DFT results

a single Cu adatom on Ta(110) with Sn in a quarter of its top layer / r2SCAN+rVV10 (remark: the added element's arrangement is assumed) / nearest-neighbour distance to Ta at the preferred adsorption site 2.59 Å / height above the topmost atom of the clean surface at the most stable adsorption site 1.44 Å / Bader charge at the lowest-energy site -0.42 e / adatom spin moment magnitude (Hirshfeld) at the preferred adsorption site 0.00 μ_B
lone Cr atom on otherwise adsorbate-free θ-TaN(0001) with Ta as the outermost layer / rev-vdW-DF2 / adatom–Ta bond length (shortest) at the lowest-barrier diffusion transition state 2.61 Å / vertical distance above the clean surface's outermost atom at the saddle of the minimum-barrier hop 2.11 Å / Bader charge at the transition state of the lowest-barrier hop 0.05 e / adatom local spin magnetic moment, magnitude, by Hirshfeld analysis at the saddle of the minimum-barrier hop 3.76 μ_B